| Crystal | Space group | Case | Functional | Remark | Result |
|---|---|---|---|---|---|
| gas-phase dissociation ZnEt(CF3)⁻ → ZnEt⁻ + CF3 | - | - | ωB97M-V//ωB97X-D3(BJ) | not checked against measurements | dissociation energy at 0 K 2.66 eV |
| gas-phase dissociative electron attachment e⁻ + Si(nBu)Cl2 → Si(nBu)Cl + Cl⁻ | - | - | CCSD(T)//ωB97X-D3(BJ) | not checked against measurements | thermochemical threshold energy at 0 K -0.21 eV |
| charge-compensated Zn-doped tetragonal Hf0.5Zr0.5O2 (P42/nmc) with Zn on 3.12% of cation sites and vacancies on 1.56% of O sites | - | epitaxially strained to the (111) plane of the polar phase at 0% biaxial strain, in its own lowest-energy orientation, single Zr16Hf15ZnO63 SQS | r2SCAN meta-GGA | not checked against measurements | shortest edge of the pseudocubic cell 5.084 Å; middle edge of the pseudocubic cell 5.085 Å; longest edge of the pseudocubic cell 5.213 Å |
| amorphous Si2N2O with 1.7 NH2, 3.4 OH and 3.4 NH per nm² | - | reaction N-H* + MoF6 → N-MoF5* + HF, 1.18 nm² cell | r2SCAN+rVV10 | not checked against measurements; its edge-sharing tetrahedra may be unusually reactive; one patch of a glass that a learned potential made; other bonds change too; the slab has a lower form | reaction energy (from the separated reactants to the separated products) 0.04 eV |
| Cl atom transfer from adsorbed SiCl3N(CH3)2 to the Si-terminated (112) surface of tetragonal MoSi2, leaving SiCl2N(CH3)2* | - | - | r2SCAN+rVV10//rev-vdW-DF2 | the same calculation in rev-vdW-DF2 missed its lab check; the saddle is mainly another motion than the bond's breaking | activation barrier from the adsorbed reactant 0.84 eV; energy of the transition state relative to the gas-phase reactant -0.20 eV |
| amorphous InGaZnO4 quenched at 270 K/ps | - | O atom (bonded to 2 In and 2 Zn at 2.01 to 2.22 Å), undefected host, quenched structure no. 8 | HSE06 on r2SCAN geometries | such values missed their lab check; a learned potential made the glass | quadrupole coupling C_Q of ¹⁷O 1.48 MHz |
| HfSi2 | Cmcm, no. 63 | V_{Hf} center | r2SCAN meta-GGA | not checked against measurements; a lower path may exist | migration volume (along b) 16.7 Å³; Vineyard attempt frequency (along b) 180 THz; magnitude of the saddle's imaginary frequency (along b) 2.2 THz |
| overall reaction Rh(CH2CHCH2)(CO)2 (g) + 4 O2 (g) → Rh (s) + 5 CO2 (g) + 5/2 H2 (g) | - | - | optB88-vdW//rev-vdW-DF2 | this method missed its lab check, putting depositions too far uphill | electronic reaction energy -17.16 eV; reaction free energy with each gas at 1 bar (200 °C) -18.48 eV; reaction free energy with each gas at 1 bar (300 °C) -18.69 eV; reaction free energy with each gas at 1 bar (400 °C) -18.92 eV |
| Si3Ge (space group P-4m2) with 4.17% of the Si atoms replaced by Al (1.5×10²¹ cm⁻³) | - | ordered alloy, periodic array of neutral dopants, site beside 2 Si and 2 Ge, at the undoped r2SCAN lattice, site symmetry mm2, no spin-orbit coupling | HSE06 on r2SCAN geometries | this method missed its lab check; another form is close in energy, and other methods may prefer it | optical effective mass along c (undoped host with as many holes in rigid bands) 0.374 m_e; optical effective mass perpendicular to c (undoped host with as many holes in rigid bands) 0.375 m_e |
| CaPd2Si2 | I4/mmm, no. 139 | cell and coordinates from the r²SCAN meta-GGA | HSE06 hybrid DFT | - | mean Fermi velocity 7.47 ×10⁵ m/s |
| a-Si3N4 surface bearing 4.3 NH2 groups and 4.3 NH groups per nm² | - | bis(ethylcyclopentadienyl)ruthenium adsorbed on a full inhibitor layer of hexafluoroacetylacetone (enol) (bound by Hhfac + NH2* → C5HO2F6* + NH3; 1.7 per nm²), 1.16 nm² supercell | transition-state theory on optB88-vdW//r2SCAN+rVV10 | not checked against measurements; one patch of a glass that a learned potential made; the slab has a lower form; with estimated vibrations | Arrhenius activation energy of molecular desorption (250 °C) 0.79 eV; log10 of the rate constant of molecular desorption in s⁻¹ (150 °C) 8.8; log10 of the rate constant of molecular desorption in s⁻¹ (250 °C) 10.6; log10 of the rate constant of molecular desorption in s⁻¹ (350 °C) 11.8 |
| protolytic elimination of HI from SiH2I2 + HCl to form SiH2ClI in the gas phase | - | - | r2SCAN-D4//ωB97X-D3(BJ) | - | reaction enthalpy at 298 K -14.1 kJ/mol |
| organosilicate glass (SiCOH) with one methyl group to each Si (modelled as Si22C22O33H66) | - | one CO2 molecule, at one cell's lowest site, centred 2.13 Å from the nearest atom of the undisturbed glass, closest contact C to H 2.56 Å | rev-vdW-DF2 on r2SCAN+rVV10 geometries | not checked against measurements; the glass is a bond-switching model | solution energy (from the free gas, negative if bound) -0.30 eV |
| the gas-phase dissociation TaHCl⁻ → TaCl⁻ + H | - | - | ωB97M-V//ωB97X-D3(BJ) | not checked against measurements; includes a large, rough spin-orbit shift; a ground state's spin is unsure | dissociation energy at 0 K 3.12 eV |
| dissociation of HCHO into CH2 and O in the gas phase | - | - | PBE0-D3(BJ)//ωB97X-D3(BJ) | not checked against measurements | bond dissociation energy at 0 K 7.49 eV |
| hydrogenated amorphous silicon carbonitride (SiCN:H) with 21% H (modelled as Si46N32C26H28) | - | reaction Si-H + H2O → Si-OH + H2 of one molecule with one Si-H bond, at one 1.49 Å bond picked for a low transition state, with the attacked Si bonded to 1 H, 1 N and 2 C, and the leaving H to 1 Si | transition-state theory on r2SCAN+rVV10 | not checked against measurements; the glass is a bond-switching model; other bonds change too; no tunnelling or back reaction | log10 of the prefactor in s⁻¹ (including the zero-point term, 25 °C) 12.5; log10 of the prefactor in s⁻¹ (including the zero-point term, 400 °C) 12.2; log10 of the prefactor in s⁻¹ (including the zero-point term, 900 °C) 12.1 |